Computed values

* La6Te3SeS2 (C2/m): HSE06 theoretical band gap with spin-orbit coupling 0.00 eV
* Ca4PdZn3 (Pmm2, orthorhombic): r2SCAN mean Bader basin volume (Ca) 16.5 Å³, mean Bader basin volume (Pd) 36.3 Å³, mean Bader basin volume (Zn) 33.8 Å³
* Nb3SeBr3Cl4 (P3m1): r²SCAN+rVV10 electron density of states mass 5.9 m_e, effective density of conduction states at 300 K 3.6e+20 per cm³, distance to the next conduction band 0.66 eV, hole mass 9.4 m_e, hole density of states mass 12 m_e, effective density of valence states at 300 K 1e+21 per cm³
* Ca2Au3GaGe4 (P-4m2, tetragonal): r2SCAN unscreened plasma energy of free electrons 4.45 eV, least unscreened plasma energy over polarisations 2.60 eV, lowest plasmon 13.92 eV, sunlight absorbed by an opaque piece 41 %, daylight through a 10 nm film 23 %, width of hyperbolic range 0.00 eV
* YZnIn (P6_3mc, hexagonal): r2SCAN (remark: metallic, and in good metals electrons carry most of the heat) bulk over shear modulus 1.30, longitudinal sound speed 4.68 km/s, transverse sound speed 2.88 km/s, mean sound speed 3.18 km/s, Debye temperature 335 K, minimum lattice thermal conductivity 0.73 W/(m K)
* Na6Si2Se7 (C2/c, monoclinic): r²SCAN+rVV10 shifted to the HSE06 gap onset of direct absorption at 1 per μm 3.61 eV, theoretical onset above band gap 0.29 eV, onset of direct absorption at 10 per μm 4.02 eV, direct absorption at 589 nm 0.00 per μm, efficiency of an ideal solar cell 0.5 μm thick by direct absorption 1.0 %
* Y4AlSe3 (Cmmm): r²SCAN+rVV10 resistivity times mean free path along worst axis 26.9 ×10⁻¹⁶ Ω m²
* Ca2Ni2Ge (Fdd2, orthorhombic): r2SCAN elastic constant (C11) 101 GPa, elastic constant (C12) 62.6 GPa, elastic constant (C13) 40.8 GPa, elastic constant (C22) 115 GPa, elastic constant (C23) 44.8 GPa, elastic constant (C33) 102 GPa
* Ca2Rh3PdGa4 (P-4m2, tetragonal): r2SCAN theoretical band gap 0.00 eV
* La2Ce2C2Br5 (C2/m, monoclinic): r²SCAN+rVV10 nearest neighbours (C–C) 1.42 Å, nearest neighbours (La–C) 2.33 Å, nearest neighbours (Ce–C) 2.66 Å, nearest neighbours (Ce–Br) 3.04 Å
* PdPt4InGe (P4/mmm, tetragonal): r2SCAN states at the Fermi level per eV per atom of its element (Pd 4d) 0.25, states at the Fermi level per eV per atom of its element (Pt 5d) 0.32, states at the Fermi level per eV per atom of its element (In 5s) 0.14, states at the Fermi level per eV per atom of its element (In 5p) 0.13, states at the Fermi level per eV per atom of its element (Ge 4s) 0.032, states at the Fermi level per eV per atom of its element (Ge 4p) 0.27
* Hf2Ti4Ge3N3 (C2/c): r2SCAN nearest neighbours (Ti–N) 2.12 Å, nearest neighbours (Hf–N) 2.21 Å, nearest neighbours (Ti–Ge) 2.70 Å
* ScNiPdSn (F-43m, cubic): r2SCAN absorption of a small sphere in water (400 to 700 nm) 17 μm²/μm³, absorption of a small sphere in water (700 to 1350 nm) 6.4 μm²/μm³
* K2ReOBr5 (I4mm, tetragonal): r²SCAN+rVV10 nearest neighbours (Re–O) 1.68 Å, nearest neighbours (Re–Br) 2.54 Å, nearest neighbours (K–Br) 3.49 Å
* C14H26CoO6 (P-1, triclinic): r²SCAN+rVV10 elastic constant (C11) 29.8 GPa, elastic constant (C12) 9.5 GPa, elastic constant (C13) 8.6 GPa, elastic constant (C22) 17.7 GPa, elastic constant (C23) 9.9 GPa, elastic constant (C33) 16.8 GPa
* Zn2NiSbO6 (P21/m): r²SCAN+U elastic constant (C46) -3.9 GPa
* Cs2NpNb3O12 (R-3m, rhombohedral), 237Np Mössbauer spectroscopy: r2SCAN isomer shift against NpAl2 (Np) -83 mm/s, quadrupole coupling (Np) 5.57 mm/s, field gradient Vzz (Np) 2.85 ×10²¹ V/m², field gradient's asymmetry (Np) 0.00
* TiTeS (P3m1, trigonal): r²SCAN+rVV10 electrons per atom (filled shells, Ti 3d) 2.7, band centre from the Fermi level (filled shells, Ti 3d) -3.11 eV, electrons per atom (filled shells, Te 5s) 1.9, band centre from the Fermi level (filled shells, Te 5s) -11.38 eV, electrons per atom (filled shells, Te 5p) 4.3, band centre from the Fermi level (filled shells, Te 5p) -2.93 eV
* CmBr2 (P6_3/mmc, hexagonal): r²SCAN+rVV10 field gradient Vzz (Br) 2.70 ×10²¹ V/m², field gradient's asymmetry (Br) 0.00, quadrupole coupling size (Br) 20.1 MHz, highest NQR line (Br) 10.1 MHz
* Ce2CoIn8 (P4/mmm, tetragonal): r2SCAN permittivity at 633 nm (ε1) -7.1, permittivity at 633 nm (ε2) 26
* Ba4InN (Cmcm): r²SCAN+rVV10 electrons per atom (filled shells, Ba 5p) 6.0, band centre from the Fermi level (filled shells, Ba 5p) -13.94 eV, electrons per atom (filled shells, In 5s) 1.7, band centre from the Fermi level (filled shells, In 5s) -4.67 eV, electrons per atom (filled shells, In 5p) 3.3, band centre from the Fermi level (filled shells, In 5p) -0.56 eV
* Y6IrTe5 (C2/m, monoclinic): r²SCAN+rVV10 theoretical band gap 0.00 eV
* Cs2UIBr5 (I4mm, tetragonal): r²SCAN+U mean Bader basin volume (Cs) 41.9 Å³, mean Bader basin volume (U) 20.2 Å³, mean Bader basin volume (I) 50.7 Å³, mean Bader basin volume (Br) 42.7 Å³
* La8Rh2IrPt (P2/m, monoclinic): r2SCAN mean Bader basin volume (La) 31.5 Å³, mean Bader basin volume (Rh) 37.1 Å³, mean Bader basin volume (Ir) 39.2 Å³, mean Bader basin volume (Pt) 40.2 Å³
* WP4O12 (C2/c, monoclinic): r²SCAN+U largest spin moment within a sphere 0.96 μB, mean spin splitting in the top 1 eV of filled states 0.008 eV, mean spin splitting in the bottom 1 eV of empty states 0.010 eV, best other order less best altermagnet 0.0 meV per magnetic atom
* Hf4NSe5 (C2/m, monoclinic): r2SCAN states at the Fermi level 0.27 per eV per atom
* V3OF7 (C222_1, orthorhombic): r²SCAN+U field gradient Vzz (O) -2.84 ×10²¹ V/m², field gradient's asymmetry (O) 0.34, quadrupole coupling size (O) 1.76 MHz, highest NQR line (O) 0.516 MHz
* Li3FeV(PO4)2F2 (P-1, triclinic): HSE06 sizes of the largest moments within atomic spheres (Fe) 3.48 μB, sizes of the largest moments within atomic spheres (V) 1.55 μB
* Zr3NiRhPtAl3 (P-6, hexagonal): r2SCAN energy of formation -0.92 eV per atom
* TlInAl2Br8 (R-3): r²SCAN+rVV10 mean Bader basin volume (Tl) 34.7 Å³, mean Bader basin volume (In) 32.7 Å³, mean Bader basin volume (Al) 5.3 Å³, mean Bader basin volume (Br) 39.8 Å³
* Hf3Au4Al2 (C2/m, monoclinic): r2SCAN energy of formation -0.56 eV per atom
* CaPt2GaGe (P4/nmm, tetragonal): r2SCAN plasma frequency 4.14 eV, rms Fermi velocity 5.55 ×10⁵ m/s, resistivity times mean free path 17.1 ×10⁻¹⁶ Ω m², lowest plasma frequency 2.96 eV, highest plasma frequency 4.62 eV, resistivity times mean free path along best axis 13.7 ×10⁻¹⁶ Ω m²